Calculated properties

a-InGaO (In:Ga = 1:5), O atom (bonded to 3 Ga at 1.82 to 2.05 Å), no defects, quench #3 | r2SCAN with semicore states (remark: such values missed their lab check; a learned potential made the glass) | C_Q(¹⁷O): 5.01 MHz